Relaxed structures from a DFT study of Sb on Sn's site next to Zn on Sn's site in SnO2 (P42/mnm)

They can include metastable forms and reference structures, such as a clean host or a free molecule. Learned potentials proposed many of the starting structures, and made any amorphous part.

A periodic cell (O80SbSn38Zn, net moment 1 μB), relaxed in HSEsol:
120
Lattice="9.4363 -4.7181 -6.3447 -4.7181 -9.4363 6.3447 -9.4363 4.7181 -6.3447" pbc="T T T"
O 0.928 -0.928 -11.236
Zn 0.11 -0.111 -9.565
O 1.443 -3.277 -9.529
O -1.448 -1.427 -9.502
O -3.254 1.44 -9.508
Sn -2.334 -2.349 -7.954
O -3.81 -5.636 -7.925
O -0.921 -3.824 -7.921
O 3.794 -3.795 -7.934
Sn 2.336 -2.345 -7.928
O -3.8 -0.917 -7.921
O 0.93 -0.931 -7.893
O -5.616 0.917 -7.939
O -3.312 -8.024 -6.356
O -3.267 -3.261 -6.356
O 6.142 -3.258 -6.353
O -7.971 1.407 -6.356
O -3.263 1.444 -6.36
Sb -4.72 -9.431 -6.306
O -1.472 -6.185 -6.318
O 3.271 -6.16 -6.344
Sn -4.72 -4.697 -6.346
Sn -0.01 -4.734 -6.337
Sn 4.71 -4.711 -6.348
O 1.45 -3.298 -6.329
O -6.167 -1.444 -6.346
O -1.452 -1.412 -6.349
Sn 0.081 -0.081 -6.322
Sn -4.721 -0.003 -6.346
O -5.621 -8.531 -4.862
O -0.934 -8.525 -4.755
O 3.793 -8.526 -4.763
Sn -7.047 -7.102 -4.766
Sn 2.356 -7.076 -4.756
O -3.815 -5.624 -4.768
O 0.914 -5.632 -4.752
O 5.64 -5.623 -4.771
O -5.631 -3.792 -4.751
O -0.914 -3.787 -4.76
Sn -7.081 -2.357 -4.758
Sn -2.361 -2.349 -4.765
O -8.532 -0.925 -4.758
O -3.802 -0.908 -4.756
O -5.624 0.922 -4.763
Sn -7.083 2.359 -4.771
Sn -2.406 -7.101 -4.722
Sn 7.112 -7.039 -4.725
O 3.813 -3.813 -4.742
Sn 2.374 -2.386 -4.748
O 0.939 -0.939 -4.705
O -1.448 -10.888 -3.185
Sn -0.012 -9.442 -3.174
Sn 4.719 -9.43 -3.173
O -3.304 -7.977 -3.155
O 1.437 -7.997 -3.176
O 6.154 -8 -3.176
O -6.154 -6.17 -3.165
O 3.277 -6.166 -3.171
O -1.442 -6.148 -3.174
Sn -9.461 -4.697 -3.184
Sn -4.712 -4.717 -3.171
Sn -0.01 -4.716 -3.17
Sn 4.738 -4.735 -3.169
O -8.001 -3.271 -3.172
O -3.272 -3.266 -3.176
O 1.437 -3.27 -3.154
O -10.888 -1.44 -3.181
O -6.167 -1.436 -3.172
O -1.441 -1.432 -3.165
Sn -9.438 0.008 -3.175
Sn -4.723 0.01 -3.171
O -3.243 1.428 -3.17
Sn 2.354 -11.783 -1.58
O 0.914 -10.354 -1.596
O -5.655 -8.497 -1.559
O -0.91 -8.532 -1.577
O 3.794 -8.521 -1.591
Sn -2.371 -7.1 -1.609
Sn 2.349 -7.08 -1.588
Sn -7.145 -6.999 -1.591
O -8.549 -5.588 -1.589
O -3.794 -5.611 -1.579
O 0.907 -5.64 -1.589
O -10.372 -3.792 -1.584
O -5.634 -3.794 -1.587
O -0.913 -3.787 -1.58
Sn -7.082 -2.354 -1.587
Sn -2.363 -2.357 -1.587
Sn 2.366 -2.371 -1.576
Sn -11.797 -2.342 -1.586
O -8.536 -0.926 -1.585
O -3.8 -0.909 -1.585
O 0.894 -0.892 -1.521
O -1.429 -10.899 0.018
O 3.261 -10.852 -0.007
Sn 0.008 -9.454 0.003
O -3.311 -7.979 -0.006
O 1.444 -8 0.003
O -10.853 -6.179 -0.012
O -6.153 -6.158 -0.017
O -1.457 -6.17 -0.013
Sn -9.454 -4.698 0.012
Sn -4.702 -4.695 0
Sn -0.007 -4.73 -0.003
O -8.001 -3.268 0.001
O -3.252 -3.239 0.02
O -1.408 -1.404 -0.014
O 0.922 -10.36 1.602
O -5.611 -8.54 1.577
O -0.934 -8.522 1.574
Sn -7.057 -7.086 1.578
Sn -2.37 -7.07 1.577
O -8.511 -5.635 1.582
O -3.81 -5.632 1.582
O -0.911 -3.798 1.577
O -1.457 -10.873 3.188
Sn -4.721 -9.429 3.185
O -3.283 -7.99 3.179
O -6.138 -6.187 3.175
O -5.614 -8.536 4.822

A periodic cell (O80SbSn38Zn, charge -1), relaxed in HSEsol:
120
Lattice="9.4363 -4.7181 -6.3447 -4.7181 -9.4363 6.3447 -9.4363 4.7181 -6.3447" pbc="T T T"
Sb -0.001 0 -12.648
O 0.91 -0.915 -11.219
O 1.443 -3.282 -9.532
O -1.452 -1.45 -9.525
Zn 0 0 -9.491
O -3.276 1.452 -9.532
Sn -2.326 -2.324 -7.953
O -3.802 -5.65 -7.927
O -0.925 -3.825 -7.924
O 3.78 -3.788 -7.937
Sn 2.318 -2.327 -7.931
O -3.813 -0.91 -7.923
O 0.926 -0.932 -7.894
O -5.636 0.911 -7.942
O -3.304 -8.03 -6.362
Sn -4.71 -4.704 -6.35
O -3.273 -3.263 -6.365
O 6.137 -3.255 -6.359
Sn -0.001 0 -6.398
O -7.984 1.416 -6.357
O -1.463 -6.191 -6.328
O 3.266 -6.156 -6.346
Sn -0.01 -4.73 -6.342
Sn 4.695 -4.697 -6.349
O 1.452 -3.308 -6.333
O -6.165 -1.441 -6.346
O -1.453 -1.446 -6.33
Sn -4.722 0.011 -6.343
O -3.299 1.465 -6.331
O -5.63 -8.521 -4.874
O -0.909 -8.529 -4.78
O 3.804 -8.518 -4.756
Sn -7.053 -7.096 -4.768
Sn 2.358 -7.077 -4.757
O -3.8 -5.626 -4.772
O 0.913 -5.636 -4.756
O 5.625 -5.624 -4.78
O -5.624 -3.79 -4.759
O -0.923 -3.803 -4.76
Sn -7.078 -2.359 -4.76
Sn -2.368 -2.355 -4.768
Sn 2.345 -2.357 -4.761
O -8.531 -0.928 -4.759
O -3.814 -0.91 -4.75
O 0.909 -0.914 -4.756
O -5.647 0.924 -4.76
Sn -7.103 2.378 -4.768
Sn -2.383 -7.107 -4.729
Sn 7.1 -7.047 -4.729
O 3.789 -3.803 -4.746
O -1.444 -10.888 -3.187
Sn -0.019 -9.434 -3.176
Sn 4.729 -9.436 -3.171
O -3.268 -7.986 -3.18
O 1.439 -7.992 -3.174
O 6.15 -8.001 -3.168
O -6.162 -6.153 -3.187
O -1.433 -6.153 -3.168
O 3.278 -6.162 -3.174
Sn -9.422 -4.737 -3.172
Sn -4.716 -4.728 -3.176
Sn -0.012 -4.718 -3.171
Sn 4.735 -4.72 -3.176
O -7.986 -3.282 -3.173
O -3.276 -3.271 -3.177
O 1.419 -3.255 -3.163
O -10.88 -1.447 -3.177
O -6.17 -1.435 -3.173
O -1.446 -1.436 -3.166
Sn -9.44 0.01 -3.176
Sn -4.734 0.02 -3.172
Sn -0.001 0 -3.183
O -3.254 1.434 -3.162
Sn 2.356 -11.783 -1.58
O 0.917 -10.346 -1.597
O -0.907 -8.526 -1.579
O 3.796 -8.525 -1.592
Sn -7.038 -7.109 -1.586
Sn -2.393 -7.112 -1.608
Sn 2.358 -7.077 -1.589
O -8.499 -5.648 -1.592
O -3.795 -5.61 -1.579
O 0.921 -5.629 -1.591
O -10.344 -3.812 -1.585
O -5.619 -3.785 -1.588
O -0.917 -3.786 -1.582
Sn -11.784 -2.364 -1.589
Sn -7.078 -2.359 -1.588
Sn -2.371 -2.354 -1.589
Sn 2.361 -2.371 -1.58
O -8.537 -0.932 -1.588
O -3.811 -0.905 -1.585
O -5.645 -8.504 -1.55
O 0.891 -0.894 -1.528
O -1.421 -10.901 0.014
O 3.265 -10.851 -0.012
Sn 0.003 -9.447 0.002
O -3.267 -7.99 0.015
O 1.446 -7.995 -0.001
O -10.856 -6.181 -0.014
O -1.446 -6.173 -0.02
O -6.172 -6.128 0.011
Sn -9.414 -4.739 -0.004
Sn -4.709 -4.705 0.003
Sn -0.009 -4.732 -0.006
O -7.986 -3.279 -0.002
O -3.257 -3.245 0.016
O -1.415 -1.406 -0.017
O 0.928 -10.359 1.585
O -5.629 -8.522 1.589
O -0.905 -8.526 1.594
Sn -7.065 -7.079 1.584
Sn -2.351 -7.081 1.577
O -8.508 -5.633 1.599
O -3.796 -5.633 1.585
O -0.92 -3.81 1.572
O -1.465 -10.87 3.182
O -3.273 -8 3.179
O -6.139 -6.181 3.182
O -5.611 -8.541 4.816
